First-principles data

Compound, Case, Theory, Remark, Total reaction energy per atom removed [eV]
sixfold-coordinated site on GaF3(01-12), "reaction Ga* + 3 F* + 3 HNMe2(g) → Ga vacancy + Ga(NMe2)3(g) + 3 HF(g) at a top Ga atom (originally bonded to 6 F), periodic surface cell, 2.01 nm² in area", RPBE//r2SCAN+rVV10, r2SCAN+rVV10 missed its lab check on which materials etch, 3.95
F-terminated m-ZrO2(-111) (18.0 F nm⁻²), "reaction Zr* + 4 F* + CF3COOH(g) → Zr vacancy + ZrF3(CF3COO)(g) + HF(g) at a top Zr atom (originally bonded to 6 F; already out on the surface, 6.4 Å from its lattice site), on a reconstructed surface, cell area 1.33 nm²", r2SCAN+rVV10, "this method missed its lab check on which materials etch; the surface has many rebuilt forms, and lower ones may exist; the surface is metastable, as it has a lower form", 2.79
β-ZrF4(100) slab, "reaction Zr* + 4 F* + 3 H2O(g) → Zr vacancy + ZrF(OH)3(g) + 3 HF(g) at a top Zr atom (originally bonded to 6 F), periodic surface cell, 1.54 nm² in area", r2SCAN+rVV10, this method missed its lab check on which materials etch, 5.16
α-AlF3(01-12) at its sixfold site, "reaction Al* + 3 F* + 2 Ga(NMe2)3(g) → Al vacancy + AlF(NMe2)2(g) + 2 GaF(NMe2)2(g) at a top Al atom (originally bonded to 6 F), 1.92 nm² cell", HSE06-D3(BJ)//r2SCAN+rVV10, r2SCAN+rVV10 missed its lab check on which materials etch, 5.82